First-principles data

Within PBEsol on r2SCAN+rVV10 geometries, an unsupported ultrathin film of rutile-phase TiO2 (P42/mnm) consisting of 6 cation planes parallel to (110) (2×1 cell, bare, doped with 2 In for Ti and 1 O vacancy per 38 Å² cell, dopants in the second cation layer) (remark: the same calculation in r2SCAN+rVV10 missed its lab check) is found to have a segregation energy from the film's middle (negative if favorable) of -0.129 eV per In. the aqueous oxidation of the Ge-Ge bond of Ge(GeH3)3-GeH3 (a cluster model of germanium) by H2SO5 (3 further explicit waters, etchant at 1 mol/L, its parts already together, one-step oxidation) was studied in PBE0-D3(BJ)/SMD//B3LYP-D4 (remark: this method missed its lab check), where its Gibbs energy of the reactant complex relative to the separated reactants (25 °C) equals 27.7 kJ/mol, its Gibbs energy of the transition state relative to the separated reactants (2 Ge-O bonds form, Ge-Ge breaks, O-O breaks and 2 H transfers, 25 °C) equals 124.6 kJ/mol and its Gibbs energy of the product complex relative to the separated reactants (25 °C) equals -331.1 kJ/mol. Within HSE06 on r2SCAN geometries, a Ga atom (bonded to 4 O; 2.99 Å from the defect) at interstitial H (charge -1; as H on metal; nearest metals Zn at 1.6 Å, Zn at 1.6 Å, Ga at 2.7 Å, Ga at 3.0 Å and Ga at 3.4 Å) in amorphous Ga-Zn oxide (Ga:Zn = 1:1) (remark: such values missed their lab check; a learned potential made the glass; usually not the lowest form at this charge; includes a lasting rearrangement of the glass) is found to have a quadrupole coupling C_Q of ⁷¹Ga of 17.8 MHz. Within transition-state theory with Eckart tunneling on PBE0-D3(BJ)//ωB97X-D3(BJ), the gas-phase abstraction pathway from Sn(CH3)4 + O to Sn(CH2)(CH3)3 + OH is found to have a log10 of the rate constant in cm³ molecule⁻¹ s⁻¹ (100 °C, high-pressure limit) of -11.4, a log10 of the rate constant in cm³ molecule⁻¹ s⁻¹ (200 °C, high-pressure limit) of -11.3, a log10 of the rate constant in cm³ molecule⁻¹ s⁻¹ (300 °C, high-pressure limit) of -11.2 and a log10 of the rate constant in cm³ molecule⁻¹ s⁻¹ (400 °C, high-pressure limit) of -11.2. tetragonal (P42/nmc) ZrO2 co-doped with 6.25 at.% Y and 3.12 at.% Mo (cation basis) (stress-free, one quasi-random Zr29Y2MoO64 cell) was studied in LDA (remark: the same calculation in r2SCAN+rVV10 missed its lab check), where its mean static permittivity (at fixed strain) equals 35.5, its lowest principal static permittivity (at fixed strain) equals 23.8, its middle principal static permittivity (at fixed strain) equals 40.7 and its highest principal static permittivity (at fixed strain) equals 42.0. Within HSE06, a substitutional Li impurity at the Al site (LiAl) in α-Al2O3 (R-3c) (net spin 0 μB at charge 0 and 1 μB at charge -1) (remark: from an extrapolated curve; such values missed their lab check) is found to have a relaxation energy (charge 0, from the geometry of charge -1) of 2.14 eV. Within PBEsol on rescaled r2SCAN geometries, cleavage through a sheet of Ag on Ru sites in the (0001) plane of Ru (P63/mmc) (3.95 Ag per nm² or 1 per 4 primitive cells of the plane, neutral cell, cut between atomic planes 2.13 Å apart) (remark: not checked against measurements) is found to have a relaxed work of separation (both faces together) of 5.01 J/m². Within PBEsol on HSE06 geometries, a Si–H defect pair (Si(Ga)–H(i)) in cubic GaP (charge +1, spin 1/2, about C3v symmetry, nucleus: Ga with 4 P at 2.35 to 2.36 Å, 5.68 Å from the atom with the most spin, mean of 3 alike) (remark: this charge is never the stable one; the isotropic part lacks core polarization) is found to have an isotropic ⁶⁹Ga hyperfine coupling a of 38.1 MHz and an axial ⁶⁹Ga hyperfine coupling b (A∥ = a + 2b) of 2.26 MHz. A substitutional Co impurity at the Ge site (CoGe) in Ge4Se3S (P-1) (an ordered alloy, on the 2i site with 1 S + 2 Se neighbours at a mean 2.53 Å) was studied in HSE06 (remark: this method missed its lab check), where its highest stable charge equals 0.00 e and its lowest stable charge equals -1 e. Within RPBE//rev-vdW-DF2, the reaction Mo(PhMe)2* → Mo(PhMe)* + PhMe* on Mo(110) precovered with 9.1 H per nm² (1.75 nm² cell) (remark: the path may rise further; any barrier to entering the layer is left out; only an estimate, as no saddle converged) is found to have an energy of the transition state relative to the gas-phase reactant of 1.17 eV. the reactant-side complex on the gas-phase abstraction pathway from Si(OCH3)4 + Cl to Si(OCH2)(OCH3)3 + HCl (doublet) was studied in ωB97X-D3(BJ), where its C-H distance (bond that the reaction breaks) equals 1.10 Å, its C-H Mayer bond order (bond that the reaction breaks) equals 0.97, its Cl-H distance (bond that the reaction forms) equals 3.04 Å and its Cl-H Mayer bond order (bond that the reaction forms) equals 0.00. Within HSE06, a Hf–vacancy defect pair (HfY–VY) in cubic Y2O3 (in its lowest form at each charge) (remark: not checked against measurements) is found to have a relaxation volume (charge -2, Fermi level at the valence band top) of 2.9 Å³, a relaxation volume (charge -2, Fermi level at the conduction band bottom) of -6.4 Å³, a slope of the formation energy with tensile biaxial strain in the (001) plane (charge -2, Fermi level at the valence band top, minimum over orientations) of -58 meV/%, a slope of the formation energy with tensile biaxial strain in the (001) plane (charge -2, Fermi level at the valence band top, maximum over orientations) of -2 meV/%, a slope of the formation energy with tensile strain under uniaxial stress along [110] (charge -2, Fermi level at the valence band top, minimum over orientations) of -64 meV/% and a slope of the formation energy with tensile strain under uniaxial stress along [110] (charge -2, Fermi level at the valence band top, maximum over orientations) of 46 meV/%. Within r2SCAN ΔSCF on r2SCAN+rVV10 geometries, a C atom (in C5MoO5; bonded to O and Mo, and to 3 Co of the surface) of the adsorbed product of the step Mo(CO)6 → Mo(CO)5* + CO* on bare Co(0001) (coverage 1.19 per nm²) (remark: its lab check passed, but had no case like this; the product may have lower forms) is found to have a core-level C 1s binding energy (from the Fermi level, calibrated to one measured line) of 285.20 eV. A C atom (bonded to 3 H and Ga; C-Ga 1.96 Å) of intact adsorbed GaMe3 on clean (110) surface of GaAs (coverage 0.74 per nm²) was studied in HSE06 ΔSCF on r2SCAN+rVV10 geometries (remark: not checked against measurements; at best metastable, as a reacted form is lower), where its core-level C 1s binding-energy shift (relative to C bonded to 3 H and Ga in gaseous GaMe3) equals -1.45 eV. Within RPBE//rev-vdW-DF2, the reaction Mo(PF3)6(g) + 8/3 SiH3Cl(g) → MoSi2(s) + 2/3 SiCl4(g) + 6 PF3(g) + 4 H2(g) (remark: this method missed its lab check, putting depositions too far uphill) is found to have an electronic reaction energy of 0.43 eV, a reaction free energy with each gas at 1 bar (200 °C) of -4.86 eV, a reaction free energy with each gas at 1 bar (300 °C) of -5.84 eV and a reaction free energy with each gas at 1 bar (400 °C) of -6.82 eV. Within PBE0-D3(BJ)/SMD//B3LYP-D4, the aqueous-phase reaction between Si(OH)3(SiH2CH3) and H2O2 forming Si(OH)3(OSiH2CH3) and H2O (undissociated molecules at 1 mol/L in pure water, no explicit solvent) (remark: checked against only a few measurements) is found to have a Gibbs energy of reaction at 25 °C of -533.7 kJ/mol. the third transition structure for aqueous oxidation of the Si-Sn bond in SiH2(OH)-SnH3 (SiGeSn cluster) by H2O2 (3 further explicit waters, etchant at 1 mol/L, multistep oxidation; at this point: Sn-O forms, Si-Sn breaks, O-O breaks and H transfer) was studied in ωB97M-V/SMD//B3LYP-D4, where its Si-Sn Wiberg bond order (bond to the leaving group) equals 0.72, its intrinsic atomic orbital charge on the central Si equals 0.95 e and its intrinsic atomic orbital charge on the leaving Sn equals 0.38 e. Within rev-vdW-DF2//r2SCAN+rVV10, the etch step (*Ge)(*GeH)GeF2 + HCl(g) → (*GeH)GeClF2 + *GeH (HCl breaking the Ge-Ge back bond; once the site has reacted with 1 HF) on Ge(110) surface with each topmost Ge atom bonded to one H atom (1.36 nm² cell) (remark: r2SCAN+rVV10 missed its lab check on barriers) is found to have an activation barrier (from the adsorbed state) of 1.59 eV, a transition-state energy (relative to the separated reactants) of 1.34 eV and a reverse barrier of 1.97 eV. A Zn atom (bonded to 4 O; 3.27 Å from the defect) at interstitial H (charge +1; as a hydroxyl; nearest metals Zn at 2.2 Å, Zn at 2.3 Å, Zn at 2.5 Å, Zn at 2.7 Å and Zn at 2.7 Å) in a-InZnO (In:Zn = 1:3) was studied in HSE06 on r2SCAN geometries (remark: such values missed their lab check; a learned potential made the glass), where its quadrupole coupling C_Q of ⁶⁷Zn equals 27.4 MHz. Within DD-RSH-CAM, the Cr interstitial (Cr(i)) in MgZn3Se4 (P-43m) (an ordered alloy) is found to have a distance from the Cr atom to its nearest neighbour, Se (charge +2) of 2.68 Å and a distance from the Cr atom to its nearest neighbour, Se (charge +1) of 2.51 Å. Within PBEsol on r2SCAN+rVV10 geometries, a free-standing (-111) film of 6 cation layers cut from monoclinic (P21/c) Hf0.5Zr0.5O2 (Hf and Zr in alternate planes, with 2 H2O taken up on each face, doped with 2 La for Hf and 1 O vacancy per 44 Å² cell, dopants in the middle layers) (remark: not checked against measurements) is found to have a solution energy (taking up hexagonal La2O3 and giving off monoclinic HfO2) of 0.859 eV per La. gaseous ZnCl(Me-amd) (name: chloro(N,N'-dimethylacetamidinato)zinc) was studied in G0W0@ωB97X-D3(BJ)//ωB97X-D3(BJ) (remark: not checked against measurements), where its binding energy of occupied level 14 (counted from the highest, with levels of like energy grouped) equals 16.4 eV, its binding energy of occupied level 15 (counted from the highest, with levels of like energy grouped) equals 16.8 eV, its binding energy of occupied level 16 (counted from the highest, with levels of like energy grouped) equals 17.0 eV, its binding energy of occupied level 17 (counted from the highest, with levels of like energy grouped) equals 17.2 eV, its binding energy of occupied level 18 (counted from the highest, with levels of like energy grouped) equals 17.2 eV and its binding energy of occupied level 19 (counted from the highest, with levels of like energy grouped) equals 17.7 eV. Within HSE06, an Al–F defect pair (Al(Si)–F(i)) in quartz (SiO2) (P3221) (net spin 1 μB at charge +1 and 0 μB at charge 0) (remark: the same atoms are lower as another defect; from an extrapolated curve; such barriers missed their lab check, and real ones can be far lower) is found to have a classical capture barrier from the configuration-coordinate curves (hole capture at charge 0) of 0.17 eV and a Marcus capture barrier (hole capture at charge 0) of 0.20 eV. Within r2SCAN+rVV10, the reaction Si-Si + H2 → Si-H + H-Si of one molecule with one Si-Si bond in silicon-rich hydrogenated amorphous silicon nitride (SiN:H) with 13% H (modelled as Si52N56H16) (at one 2.43 Å bond picked as typical, with the attacked Si bonded to 1 H, 2 N and 1 Si, and the leaving Si to 3 N and 1 Si at angles of 91°, 98° and 145° to the bond, at the transition state) (remark: the glass is a bond-switching model; other bonds change too) is found to have a Bader charge of the attacked Si of 2.79 e, a Bader charge of the leaving Si of 2.53 e, a Bader charge of the molecule's attacking H of -0.48 e and a Bader charge of the transferred H of -0.44 e.